harmonic transition-state theory on optB88-vdW//rev-vdW-DF2 predicts that the reaction SiH3CH3* → CH3* + SiH3* on Si-terminated CoSi2(111) precovered with 5.4 CH3 per nm² (1.12 nm² of surface per periodic cell) (remark: the same calculation in rev-vdW-DF2 missed its lab check on clean surfaces' barriers; the surface itself rearranges; the layer rearranges into a lower form than its reference) has a log10 of the reverse reaction rate per site in s⁻¹ at unit coverages and 300 °C of -9.7.
harmonic transition-state theory on RPBE//rev-vdW-DF2 gives the reaction CuI* → Cu* + I* on Al-terminated θ-CuAl2(001) precovered with 6.8 I per nm² (1.46 nm² of surface per periodic cell) (remark: the surface itself rearranges; an adsorbed atom has sunk below the surface; an adsorbed state may be short-lived; the saddle has no imaginary mode on a rigid slab; the saddle is mainly another motion than the bond's breaking; may be too fast, as any rise to the separated fragments isn't counted; a reactant or product has no intact minimum) a log10 of the reverse reaction rate per site in s⁻¹ at unit coverages and 300 °C of 11.2.